Al$_{6}$Zn$_{6}$Y$_{2}$La (space group Fmmm); PET-OMat-S (machine-learned potential) (remark: without LO-TO splitting); highest-frequency Γ mode without LO–TO splitting: 293 cm^-1
γ-titanium monoaluminide (space group P4/mmm), +1% uniaxial strain along [001], other dimensions held; SCAN+rVV10; mean density of states in a window of roughly ±0.2 eV centred on E$_{F}$: 0.762 states/eV per atom; avg. Fermi velocity v$_{F}$: 4.162 10⁵ m/s; strain energy: 1.087 meV atom⁻¹; uniaxial stress σ (positive in tension): 2.186 GPa
AlMn$_{4}$Ti (space group F$\bar{4}$3m); DFT-r2SCAN; RI at 589 nm: 3.492; RI at 193 nm: 0.882
CdPb$_{4}$Te$_{5}$ (space group P$\bar{6}$m2); GW (G₀W₀@r2SCAN); calculated direct band gap: 1.195 eV